DFT results

compound & space group & theory & result \\
\hline
GaRhO3 & Cmc21 & HSE06 hybrid DFT & calculated minimum direct band gap 3.30 eV; calculated band gap including spin-orbit coupling 3.20 eV \\
Ba2Y2Bi2S & I4/mmm & r²SCAN+rVV10 & lightness (L*) 66; color coordinate a* 1; CIELAB b* 0.00; C*$_{ab}$ 1 \\
tavorite vanadium fluorophosphate & - & r²SCAN+U & effective density of states at the valence band edge at 300 K 2.7e+21 cm^-3; energy separation to the next valence band of the same spin 0.00 eV; depth of the opposite-spin valence-band top below the VBM 0.86 eV \\
rhombohedral Ba$_{3}$SrZn$_{2}$W$_{2}$O$_{12}$ & R3m, No. 160 & r2SCAN meta-GGA & average QTAIM atomic volume of Ba 21.0 Å3; average QTAIM atomic volume of Sr 16.6 Å3; average QTAIM atomic volume of Zn 8.6 Å3; average QTAIM atomic volume of W 8.4 Å3; average QTAIM atomic volume of O 12.5 Å3 \\